Computed values

Task: estimate the rev-vdW-DF2 result for atomic H adsorbed on Al-terminated θ-CuAl2(001) precovered with 16.4 H per nm² (1.83 nm² cell) (remark: the surface itself rearranges; may include a further rebuilding of the surface).
Answer: shortest bond from adsorbate H to surface Cu 1.58 Å and shortest bond from adsorbate H to surface Al 1.80 Å